LAK predicts that ordered Ti₀.₅Hf₀.₅C in R-3m, rhombohedral has a cell volume per atom of 11.5 A^3/atom.